We ran LDA (VWN) on K2AuI (#225) and found that its calculated smallest direct gap is 2.276 eV.